DFT results

When Hf₂SnSTeSe₄ [P1] is calculated with mTASK, the calculated bandgap is 0.0 eV.

When MnSn₄ [Fmmm] is calculated with HSE12s, the calculated bandgap is 0.0 eV.

We ran PET-OMAD-S (machine-learned potential) on GaAl₂As₃ [C222] and found that its bulk modulus is 66 GPa.

We ran SG4 on InGa₂Al₂N₅ [Imm2] (remark: doubtful) and found that its reciprocal of the direction-averaged inverse hole effective mass is 0.522 mₑ.

When SrMgAgAl₂ [Imm2] is calculated with DFT (LDA), the V/N is 22 Å³/atom.

We ran TPSS on MnGe₄ [Im3̄m] and found that its magnetic moment per atom is 0.6 μB/atom.

We ran DFT (PBEsol) on CsI₂ [C2/m] (-2% biaxial strain parallel to (100)) and found that its lowest zone-centre optic mode frequency (negative when imaginary) is 13.58 1/cm, its relative permittivity ε_r (electronic contribution, averaged over directions) is 4.786 and its directionally averaged long-wavelength refractive index is 2.188.

When SiC [Cmmm] is calculated with r2SCAN+D3(BJ), the unit-cell edge length a is 3.790 angstrom, the unit-cell parameter b is 9.627 angstrom, the lattice constant c is 3.141 angstrom, the mass density is 2.324 g cm⁻³, the average nearest-neighbor distance is 1.620 angstrom and the distance from carbon to the closest atom in its first coordination shell is 1.370 angstrom. Experimentally, SiC (2H, P63mc) has a density of 3.214 g/cm³ (293 K).

When MgZn₃Se₃Te [Amm2] (-1.5% biaxial strain parallel to (001)) is calculated with DFT (r2SCAN), the V/N is 25 Å³/atom.

When MgHfAgZn [F4̄3m] is calculated with DFT (PBEsol), the Debye characteristic temperature from elastic data is 284.9 K.

When CuVO3 [Cmcm] is calculated with DFT (PBEsol), the N(E) within ~0.2 eV of E_F is 0.296 states/eV per atom.

We ran vdW-DF-cx on La₂Sc₄InGa₅ [I4/mmm] (remark: doubtful: it includes the strain energy of another functional's geometry) and found that its heat of formation is -0.6 eV/atom.

We ran DFT (LDA) on Ca₂RhNiZn [Imm2] (9 GPa) and found that its N(E) within ~0.2 eV of E_F is 0.409 states/eV per atom.

When silver tetrachlorogallate (AgGaCl₄) [I4̄] is calculated with DFT (r2SCAN), the calculated bandgap is 3.7 eV.

When Cu₂SnGeO₆ [Pmm2] is calculated with DFT (LDA) (remark: not the ground state), the magnetic moment per atom is 0.1 μB/atom.

We ran r2SCAN+rVV10 on SrZn2PbTeSe3 [Pm] (remark: doubtful: it includes the strain energy of another functional's geometry) and found that its heat of formation is -1.0 eV/atom.